Computed values

crystal  space group  system  method  remark  result
unpassivated Co(0001) surface  -  reaction NMe2* → MeN=CH2* + H* (ligand's decomposition on a metal; following HNMe2 → NMe2* + H), 0.84 nm² surface cell  rev-vdW-DF2//r2SCAN+rVV10  not checked against measurements  reaction energy 0.04 eV; reaction energy (to the product, at the best site found) -0.18 eV
hydrogenated amorphous silicon carbide (SiC:H) with 42% H (modelled as Si40C44H60)  -  one CH4 molecule, at one cell's bottleneck, in a ring of 9 Si and 9 C atoms, centred 1.29 Å from the nearest atom of the undisturbed glass, closest contact H to H 1.69 Å, at the transition state  r2SCAN+rVV10  the glass is a bond-switching model  harmonic wavenumber of the guest with the glass held still (highest mode) 3260 cm-1; harmonic wavenumber of the guest with the glass held still (2nd highest mode) 3200 cm-1; harmonic wavenumber of the guest with the glass held still (3rd highest mode) 3180 cm-1; harmonic wavenumber of the guest with the glass held still (4th highest mode) 3040 cm-1; harmonic wavenumber of the guest with the glass held still (5th highest mode) 1560 cm-1; harmonic wavenumber of the guest with the glass held still (6th highest mode) 1540 cm-1
NiAl3  Pnma  randomly distributed Al vacancies, c = 6.2/100 per lattice site, or 8% relative to Al sites only, static ions, directional average  PBEsol + Kubo-Greenwood  the lattice partly rebuilt itself on relaxing; a cell changed shape, which a film might not allow; not fully relaxed  residual resistivity 40.5 μΩ cm; residual resistivity per defect concentration 6.5 μΩ cm per % of sites
solid Fe(C8H18N)2 (C8H18N has SMILES CC(C)(C)[N-]C(C)(C)C)  -  molecular crystal, space group P212121, 4 formula units per primitive cell  rev-vdW-DF2  this method missed its lab check on differences between like compounds; this functional's sublimation energies depend on the pseudopotentials  static sublimation energy (no vibrations) 112.9 kJ/mol; sublimation enthalpy at 298 K (estimated as the static energy minus 2RT) 108.0 kJ/mol; energy change of a free molecule on relaxing from its shape in the crystal -1.3 kJ/mol
anatase titania  I4_1/amd  Cr-on-Ti substitution, charge +2, spin 1, about Cs symmetry, nucleus: O with 1 Cr at 2.01 Å and 2 Ti at 2.13 to 2.24 Å, 2.01 Å from the atom with the most spin  HSE  a lower, rearranged state exists; the ground state is unsure  net p spin on the atom (in its PAW sphere) 0.702 electrons
wurtzite gallium(III) nitride  P6_3mc  Ca-on-Ga substitution complexed with a Cd-on-Ga substitution, net magnetization 1 μB (q = +1), 0 μB (q = 0)  DD-r2SCAN  the spin is unsure; may be a broken-symmetry spin state; from an extrapolated curve; such values missed their lab check  relaxation energy (charge +1, from the geometry of charge 0) 0.31 eV; Huang Rhys factor (charge +1, from the geometry of charge 0) 7.3
dissociation step *RhCl(CO)2 → *RhCl(CO) + *CO on O/Rh(211) with 7.5 O atoms per nm² already on the surface  -  surface cell area 1.07 nm²  harmonic transition-state theory on r2SCAN+rVV10//rev-vdW-DF2  the same calculation in rev-vdW-DF2 missed its lab check on clean surfaces' barriers; the layer rearranges into a higher form than its reference, and a lower one may exist; the barrier may be too high, as the path starts above the reactants' lowest state; the slab's lower magnetic state isn't used; may be too fast, as any rise to the separated fragments isn't counted  log10 of the forward rate constant in s⁻¹ (200 °C) 9.2; log10 of the forward rate constant in s⁻¹ (300 °C) 10.0; log10 of the forward rate constant in s⁻¹ (400 °C) 10.5
amorphous InGaO_x (In/Ga = 2/1)  -  Ga atom (bonded to 5 O; 3.47 Å from the defect) at an O vacancy holding two H (charge +2; as one H on metal and a hydroxyl; the missing O was bonded to 2 In and 2 Ga; nearest metals Ga at 1.9 Å, In at 2.2 Å, In at 2.3 Å, Ga at 3.3 Å and Ga at 3.5 Å)  r²SCAN  not checked against measurements; a learned potential made the glass; without the cell's charged background, about 0.2 eV higher per unit of positive charge; with the core hole its sign may differ  initial-state Ga 1s binding-energy shift (relative to its element's mean in the defect-free film) 0.04 eV; initial-state Ga 1s binding-energy shift (relative to the same atom without the defect) 0.04 eV
GaInAs2  -  knocked-on arsenic atom, CuAu-ordered zinc blende, struck atom bonded to 2 Ga and 2 In, 144-atom supercell at 0 K, kick about 3° off [1-11] and 5° off the nearest bond, aimed 0.2 Å wide of the Ga atom 2.5 Å ahead, single trajectory following a 9.95 eV recoil  r2SCAN molecular dynamics  -  distance of the struck atom from its site (at 7.46 fs) 0.37 Å; distance of the struck atom from its site (at 9.8 fs) 0.48 Å; distance of the struck atom from its site (at 12.27 fs) 0.59 Å; distance of the struck atom from its site (at 18.07 fs) 0.80 Å; distance of the struck atom from its site (at 28.89 fs) 0.93 Å; distance of the struck atom from its site (at 39.48 fs) 0.88 Å
Ta(110) (clean surface)  -  surface Ta atom (bonded to 10 Ta, and to 2 C and O of the adsorbate; level with the adsorbate-free surface's top heavy atom) beside reacted W(CO)6 (split into C5O5W (on Ta) and CO (on Ta)), areal coverage of 0.81 per square nanometer  r2SCAN+rVV10  other products may be lower  shortest bond length Ta-Ta 2.79 Å; longest bond length Ta-Ta 3.69 Å; shortest bond length Ta-C (to the adsorbate) 2.02 Å; longest bond length Ta-C (to the adsorbate) 2.21 Å; bond length Ta-O (to the adsorbate) 2.25 Å
zinc blende AlN with Li on 4.17% of the cation sites and Hf on 8.33% of the cation sites  -  stress-free, one quasi-random Al42Hf4Li2N48 cell  HSE06 on r2SCAN+rVV10 geometries  not checked against measurements  highest filled level relative to the wurtzite phase's (aligned at the anions) 0.17 eV; lowest empty level relative to the wurtzite phase's (aligned at the anions) -1.50 eV
amorphous InGaO_x (In/Ga = 1/5)  -  Ga atom (bonded to 4 O; 3.84 Å from the defect) at an O vacancy holding one H (charge +1; as H on metal; the missing O was bonded to 1 In and 2 Ga; nearest metals Ga at 1.8 Å, In at 2.3 Å, Ga at 3.0 Å, Ga at 3.6 Å and Ga at 3.7 Å)  r²SCAN  such values missed their lab check; a learned potential made the glass; includes a lasting rearrangement of the glass; the sign means little, as η is near 1  quadrupole coupling C_Q of ⁷¹Ga -19.4 MHz; field-gradient asymmetry η 0.90
indium gallium zinc oxide (InGaZnO4)  P2/m  N-on-O substitution complexed with a Zn monovacancy, ordered-cation cell, O site, neighbours 2 Ga + 2 Zn, d_avg = 1.99 Å, M = 1 μB (q = +2), M = 2 μB (q = +1), metastable at q = +2  r²SCAN  the same atoms are lower as another defect; such values missed their lab check  effective phonon energy (charge +2, along the +2/+1 configuration coordinate) 20 meV; relaxation energy (charge +1, from the geometry of charge +2) 1.44 eV; Huang Rhys factor (charge +1, from the geometry of charge +2) 53; effective phonon energy (charge +1, along the +2/+1 configuration coordinate) 24 meV
elemental silicon (Si)  Fd-3m  substitutional Ag on the Si site at the interstitial-type Frank partial dislocation, Burgers vector 1/3⟨111⟩, line along ⟨110⟩, fault plane (111), core structure: 5/7 ring, with every atom fourfold, one defect per 15.4 Å of line  dielectric-dependent r2SCAN hybrid on r2SCAN geometries  the same calculation in r2SCAN missed its lab check  binding energy to the dislocation (positive if they attract, Fermi level at mid-gap, charge -1 at the core and 0 in the bulk) 2.31 eV
bare β-Si3N4(10-10)  -  C atom (in CH3; bonded to 3 H, and to Si of the surface; one of 2 alike) of reacted AlMe3 (split into CH3Al (on N) and 2 × CH3 (on Si)), coverage 0.76 per nm²  PBEsol ΔSCF on r2SCAN+rVV10 geometries  its lab check passed, but had no case like this; other products may be lower  core-level C 1s binding energy (from the vacuum level of the adsorbate-free surface, calibrated to one measured line) 290.17 eV
gas-phase oxidative addition Ru(chd)(CO)2 + HBr → RuH(chd)Br(CO)2  -  chd: 1,3-cyclohexadiene  PW6B95-D3(BJ)//ωB97X-D3(BJ)  the same calculation in ωB97M-V missed its lab check on transition metals' reaction enthalpies; the path may end in a higher isomer of the product  reaction enthalpy at 298 K -120.9 kJ/mol